polar orthorhombic (Pca21) HfO2, (011) film at -2% biaxial strain, uniform polarization reversal with oxygen crossing the cation planes, through Pbcm
functional: r2SCAN+rVV10
volume per cation at the transition state: 31.79 Å3
calculated electronic band gap (at the transition state): 4.98 eV

vacancy-compensated Mg-doped Pca2₁ ZrO2, Mg on 3.12% of cation sites and vacancies on 1.56% of O sites, (001) thin film, in-plane biaxial strain +1%, one Zr31MgO63 quasirandom supercell, homogeneous ferroelectric switching with the path passing through the tetragonal polymorph
functional: r2SCAN+rVV10
volume per cation at the transition state: 34.40 Å3
calculated electronic band gap (at the transition state): 4.36 eV

La-doped wurtzite AlN with La on 16.7% of cation sites, (0001) film, biaxial strain ε = -2%, one quasi-random cation arrangement in an Al40La8N48 cell
functional: r2SCAN+rVV10
cell volume divided by the number of cation sites: 23.05 Å3
ratio of lattice constants c/a: 1.655
ū (cell-averaged internal parameter): 0.3766
in-plane film stress, averaged over the two in-plane directions (tensile > 0): -7.4 GPa

polar orthorhombic (Pca21) Hf0.5Zr0.5O2 with Sc on 12.5% of the cation sites and compensating vacancies on 3.12% of the O sites, stress-free, one quasi-random Hf14Zr14Sc4O62 cell
functional: r2SCAN+rVV10
cell volume divided by the number of cation sites: 33.43 Å3
mean polar displacement of the anions from their fluorite sites: 0.218 Å